DFT results

According to PBEsol ΔSCF on r2SCAN+rVV10 geometries, a surface In atom (bonded to 5 O, and to 2 O of the adsorbate; 1.5 Å below the adsorbate-free surface's top heavy atom) beside reacted hexafluoroacetylacetone (enol) (split into C5HF6O2 (on In) and H (on O)) on fluorinated (111) surface of cubic bixbyite In2O3 with 3.4 bridging F atoms per nm² (coverage = 0.56/nm2) (remark: its lab check passed, but had no case like this; other products may be lower) has an In 3d5/2 CLS relative to the substrate component of 0.67 eV.